DFT results

| crystal | space group | case | theory | remark | result |
|---|---|---|---|---|---|
| BLaZn2 | P6222, hexagonal | - | SevenNet-l3i5 (machine-learned potential) | - | Hill-averaged shear modulus GH 7.23 GPa; VRH Young's modulus 20.93 GPa; C11 90.42 GPa; C12 87.16 GPa; C13 37.57 GPa; C33 103.4 GPa |
| MoSe4W | P-3m1, trigonal | - | rev-vdW-DF2 | - | formation energy per atom -0.62 eV atom⁻¹ |
| MnZnO2 | P3m1 | - | MACE-MPA-0 (machine-learned potential) | not the ground state | volume per atom 13.2 Å³ per atom |
| TiMoN2 | P-6m2 | +2% biaxial strain in the (0001) plane | CHGNet 0.3.0 (machine-learned potential) | - | volume per atom 10.2 Å³ per atom |
| Ge2TiZr | Pmmn, orthorhombic | - | PBEsol | - | volume per atom 17.2 Å³ per atom |
| CCr2NTi4 | P-3m1, trigonal | - | TPSS | - | net magnetic moment μ 0.54 μB/atom |
| RuSi4Ti | R-3m, rhombohedral | - | PBEsol | - | density 4.728 g cm⁻³; average nearest-neighbor distance ⟨dNN⟩ 2.465 Å; lattice parameter along the a axis 3.654 Å; c-axis length 23.81 Å; mean bond length between the Ti site and its 8 nearest neighbours 2.629 Å |
| Li6TaNbO16 | C2 | - | LDA | doubtful: it includes the strain energy of another functional's geometry | formation energy per atom -1.65 eV atom⁻¹ |
| zirconium(III) nitride (ZrN) | P63/mmc, hexagonal | -0.5% axial strain in the [0001] direction | PBEsol | - | strain averaged over the two transverse directions 0.109 % |
| GeHfS8Zr2 | C222, orthorhombic | - | PBE | - | density 3.904 g cm⁻³; average nearest-neighbor distance ⟨dNN⟩ 2.470 Å; lattice parameter along the a axis 7.104 Å; lattice parameter b 11.68 Å; c-axis length 7.071 Å; mean bond length between the Ge site and its 6 nearest neighbours 2.454 Å |
| Ru | P63/mmc | - | r2SCAN | - | lowest Γ-point phonon frequency excluding acoustic modes (imaginary reported as negative) 107.0 cm^-1 |
| Br3Cl3Cs2Zr | R3m, rhombohedral | 3 GPa | r2SCAN | - | computed energy gap 3.17 eV |
| perovskite potassium trifluoromagnesate | - | - | PBE+D3(BJ) | - | formation energy per atom -3.37 eV atom⁻¹ |
| YGaAl2N4 | P3m1 | on the lattice of InGaAl2N4 | PBEsol | without LO-TO splitting | top zone-centre optical mode 821 cm^-1 |
| CoFe2Si | P4/mmm, tetragonal | - | PBE | doubtful: the cell is unstable against strain in DFT | C11 219.4 GPa; C12 243.4 GPa; C13 147.6 GPa; C33 322.6 GPa; C44 79.36 GPa |
| K3As | Fm-3m | -1% biaxial strain in the (110) plane | PBEsol | - | strain energy per atom 0.805 meV/atom; half-trace of the in-plane stress tensor (compression negative) -0.383 GPa |